DFT results

1. Mn2Pd9Y [P4/mmm]: r2SCAN mean Bader effective charge QB of Y 1.73 e, mean Bader effective charge QB of Mn 0.97 e, mean Bader effective charge QB of Pd -0.41 e
2. VRuAs [P-62m]: r2SCAN mean Bader effective charge QB of V 1.16 e, mean Bader effective charge QB of Ru -0.43 e, mean Bader effective charge QB of As -0.73 e
3. Y2ReO5 [I4/m]: r2SCAN mean Bader effective charge QB of Y 2.29 e, mean Bader effective charge QB of Re 1.95 e, mean Bader effective charge QB of O -1.30 e
4. CaLa6Te8 [Fm-3m]: r2SCAN+rVV10 mean Bader effective charge QB of Ca 1.45 e, mean Bader effective charge QB of La 1.58 e, mean Bader effective charge QB of Te -1.37 e